First-principles data

When antifluorite Li₂S ((111) plane strained biaxially by +1.2%) is calculated with PBEsol, the compression modulus is 39 GPa. As measured, unstrained Li2S (Fm-3m) has a bulk modulus of 52 GPa.
We ran PBEsol on AlCu (space group #166) and found that its compression modulus is 115 GPa.